{"formula": "amorphous indium gallium zinc oxide with an atomic ratio of In:Ga:Zn = 1:3:6", "case": "Ga atom (bonded to 5 O; 3.72 Å from the defect) at interstitial H (charge -1; as H on metal; nearest metals Ga at 1.6 Å, Ga at 2.3 Å, Zn at 2.6 Å, Zn at 3.1 Å and Zn at 3.3 Å)", "xc": "LAK on r2SCAN geometries", "remark": "such values missed their lab check; a learned potential made the glass; usually not the lowest form at this charge", "quadrupole coupling C_Q of ⁷¹Ga [MHz]": 14.9}
{"formula": "boron at the Σ3 (111)[1-10] symmetric tilt grain boundary in fcc rhodium", "case": "energetically preferred site, 0.75 nm² of boundary area per solute atom", "xc": "r²SCAN", "shortest B-Rh distance from the solute [Å]": 2.03, "Bader charge of the B solute [e]": 0.31, "Voronoi volume of the B solute [Å³]": 8.3}
{"formula": "ordered Ge0.25Si0.75", "sg": "P-4m2", "case": "Re at the Ge position (ReGe), ordered alloy", "xc": "HSE", "remark": "this method missed its lab check on levels", "zero phonon line (electron capture at charge 0) [eV]": 0.59, "relaxation energy (electron capture at charge 0) [eV]": 0.05, "emission peak if radiative (electron capture at charge 0) [eV]": 0.53, "emission width at 300 K (electron capture at charge 0) [eV]": 0.12}
{"formula": "CCHCHCHCH(C)O* dissociation to CCHCCHCH(C)O* + H* at the (10-15) surface of ruthenium", "xc": "optB88-vdW//rev-vdW-DF2", "remark": "the same calculation in rev-vdW-DF2 missed its lab check", "activation barrier from the adsorbed reactant [eV]": 1.42}
{"formula": "a Si dangling bond (backed by two Si and one O) near the interface of Al2O3 on Si(001)", "case": "0.6 Å into the Si from interface 1, the upper (001) face of Si against Al2O3, total charge +1, reaction: Si-H + H in a bond of the channel → bare Si + H2", "xc": "HSE", "remark": "one path at one site in one model; an end point may not be fully relaxed; the path dips below its end; this method missed its lab check", "energy of the final state relative to the neutral dangling bond alone, H2 in the gas and a hole at the valence edge of Si [eV]": -0.35}
{"formula": "gold", "case": "Pt-vacancy complex (VAu–PtAu), in the energetically most favorable arrangement on its migration route", "xc": "r²SCAN", "remark": "a rival form or path lies close; the same calculation in PBEsol missed its lab check", "lowest principal value of the elastic dipole (positive if it expands the crystal) [eV]": -10.5, "middle principal value of the elastic dipole (positive if it expands the crystal) [eV]": -10.1, "highest principal value of the elastic dipole (positive if it expands the crystal) [eV]": -10.1}
{"formula": "TaC", "sg": "Fm-3m", "case": "Co migration by the vacancy mechanism, on Ta's site, paired with a vacancy of Ta", "xc": "PBEsol on r2SCAN geometries", "remark": "the same calculation in r2SCAN missed its lab check", "activation energy of diffusion at a fixed vacancy concentration [eV]": 4.19}
{"formula": "HfCl4 adsorbed on Br-terminated Si(100)-(2×1) with one Br per dimer atom", "case": "intact molecule, surface coverage 0.85 nm^-2", "xc": "RPA+rSE@PBEsol//r2SCAN+rVV10", "remark": "not checked against measurements", "adsorption energy (negative if bound) [eV]": -0.37}
{"formula": "step in which adsorbed NH3 and adsorbed O react to give adsorbed NH2 and adsorbed OH on Mo(110)", "xc": "RPBE//rev-vdW-DF2", "remark": "the barrier may be too low, as DFT didn't follow the whole path; a lower minimum lies just before the saddle", "activation barrier from the separately adsorbed reactants [eV]": 1.04}
{"formula": "O2 interstitial in melt-quenched amorphous InGaZnO4 (quench rate: 3 K/ps)", "case": "at a site beside a void where it rests at charge 0 as a triplet O2 molecule, with O bonded to Zn at 2.25 Å, and O bonded to In at 2.52 Å, Fermi level at the conduction band minimum, against O2 gas", "xc": "HISS", "remark": "a learned potential made the glass; not checked against measurements, and a related check on crystals missed; without dispersion; one site in one model", "formation energy (charge 0) [eV]": 1.26, "formation energy (charge -1) [eV]": -0.20, "formation energy (charge -2) [eV]": -1.12}
{"formula": "gaseous MoH2Cl4", "case": "name: tetrachlorodihydridomolybdenum", "xc": "r2SCAN-D4//ωB97X-D3(BJ)", "remark": "not checked against measurements; the neutral has a lower form", "vertical ionization energy [eV]": 9.80, "adiabatic ionization energy (the cation is in loosely held pieces) [eV]": 7.15, "vertical electron affinity [eV]": 3.16, "adiabatic electron affinity (the anion is rearranged) [eV]": 3.62}
{"formula": "Ge(100)-(2×1), with one H on each dimer atom", "case": "ordered monolayer of the alkene C13H26 (Ge-H* + R-CH=CH2 → Ge-CH2CH2R*, R = undecyl), 3.13 molecules per nm², 1 per cell", "xc": "BEEF-vdW on rev-vdW-DF2 geometries", "remark": "not checked against measurements", "reaction energy per molecule (from the uncoated surface and the gas, negative if favourable) [eV]": -1.79}
{"formula": "fluorine-terminated m-HfO2(-111) with a F surface density of 18.3 nm⁻²", "case": "reaction Hf* + F* + NH3(g) → Hf(NH2)* + HF(g) at a top Hf atom (originally bonded to already come out onto the surface, 6.3 Å from its site, and has 6 F), surface: rebuilt, cell area: 1.31 nm²", "xc": "RPBE//r2SCAN+rVV10", "remark": "not checked against measurements; the surface has many rebuilt forms, and lower ones may exist; the surface is metastable, as it has a lower form", "reaction energy of the ligand's uptake [eV]": 1.01}
{"formula": "amorphous indium gallium zinc oxide with an atomic ratio of In:Ga:Zn = 2:2:1", "case": "In atom (bonded to 6 O at 2.12 to 2.43 Å), quenched sample no. 3, free of defects", "xc": "r²SCAN", "remark": "such values missed their lab check, which had only other elements; a learned potential made the glass", "quadrupole coupling C_Q of ¹¹⁵In [MHz]": 170, "field-gradient asymmetry η": 0.75}
{"formula": "α-cristobalite SiO2(101) surface with 4.9 single silanol groups per nm²", "case": "O atom (in C2H8GaHfO3; bonded to H and Hf; accepting an H bond from O) of the adsorbed product of the step Hf-O-H* + GaMe3 → Hf-O-GaMe2* + CH4 (earlier: HfCl4 binds at O-H and loses Cl as HCl, then H2O replaces the grafted group's Cl with OH, releasing HCl (three times)), coverage = 0.61/nm2", "xc": "HSE06 ΔSCF on r2SCAN+rVV10 geometries", "remark": "its lab check passed, but had no case like this; the product may have lower forms", "core-level O 1s binding energy (from the vacuum level of the adsorbate-free surface, calibrated to one measured line) [eV]": 537.73, "core-level O 1s binding-energy shift (relative to the substrate's own line) [eV]": -0.22}
{"formula": "polar orthorhombic (Pca21) Hf0.5Zr0.5O2 with Al on 12.5% of the cation sites, Si on 6.25% of the cation sites and compensating vacancies on 3.12% of the O sites", "case": "stress-free, one quasi-random Hf13Zr13Al4Si2O62 cell", "xc": "GGA-PBEsol", "remark": "not checked against measurements; the polar phase is strongly distorted", "lattice constant a [Å]": 5.217, "lattice constant b [Å]": 4.972, "lattice constant c [Å]": 5.014}